Computed values

HSE06 run on cubic BAs (space group F-43m), interstitial H, in the lowest form on its migration path (remark: not checked against measurements) finished: minimum principal component of the elastic dipole tensor, charge state +1, Fermi level at the valence band maximum (positive for expansion) = 4.3 eV, middle eigenvalue of the elastic dipole tensor, charge state +1, E_F at the valence band maximum (positive for lattice expansion) = 4.3 eV, largest eigenvalue of the defect force-dipole tensor at charge +1, with the Fermi level at the valence band edge (positive when the defect expands the lattice) = 12.2 eV
r²SCAN run on amorphous indium gallium zinc oxide with an atomic ratio of In:Ga:Zn = 4:2:3, H atom (neighbours In at 1.84 Å (which has 6 O), In at 1.87 Å (5 O); nearest O at 2.73 and 2.74 Å) at an O vacancy holding one H (charge -1; as H on metal; the missing O was bonded to 2 In and 1 Ga; nearest metals In at 1.9 Å, In at 2.1 Å, Ga at 2.9 Å, In at 3.1 Å and Ga at 3.2 Å) (remark: such values missed their lab check, which had only other elements; a learned potential made the glass; it may ionize in a larger cell; metals trap two of the electrons, and in HSE06 such forms are almost never as stable as charge +1; includes a lasting rearrangement of the glass) finished: ²H quadrupolar coupling constant (C_Q) = 0.067 MHz, η_Q = 0.20
rev-vdW-DF2 run on elementary step CCOH* + * → CCO* + H* on Cu(111) (remark: not checked against measurements) finished: reaction energy for separately adsorbed reactants and products = -1.03 eV
harmonic transition-state theory on optB88-vdW//rev-vdW-DF2 run on elementary step CH2C* + * → CHC* + H* on Ni(111) (remark: the same calculation in rev-vdW-DF2 missed its lab check on barriers) finished: log10 of the forward rate coefficient in s⁻¹ at 200 °C = 4.1, log10 of the forward rate coefficient in s⁻¹ at 300 °C = 5.6, log10 of the forward rate coefficient in s⁻¹ at 400 °C = 6.7, log10 of the reverse rate constant in s⁻¹ at 300 °C, per site at unit coverages = 5.4
HSE06 on r2SCAN geometries run on amorphous In-Ga oxide (In:Ga = 2:1), O atom (bonded to 3 In at 2.08 to 2.12 Å), defect-free, quenched sample 1 (remark: such values missed their lab check; a learned potential made the glass) finished: ¹⁷O NMR quadrupolar coupling parameter C_Q = 4.79 MHz
ωB97M(2)//PBE0-D3(BJ) run on gas-phase reaction Ba(OtBu)2 → Ba(OH)(OtBu) + Me2C=CH2 (remark: not checked against measurements) finished: enthalpy of activation, ΔH‡, at T = 298 K for one step = 257.3 kJ/mol
rev-vdW-DF2 run on elementary step CH2CCH* + * → CH2CC* + H* on Mo(111) (remark: this method missed its lab check) finished: E_a from the adsorbed reactant = 0.53 eV
r2SCAN on HSE06 geometries run on alpha-quartz silica, Al(Si)–Al(Si) pair, charge -1, spin 1/2, about C1 symmetry, nucleus: O with 1 Si at 1.58 Å and 1 Al at 1.70 Å, 2.73 Å from the atom with the most spin finished: ¹⁷O C_Q = -3.15 MHz, spin density integrated over the atom's Voronoi cell = 0.069 electrons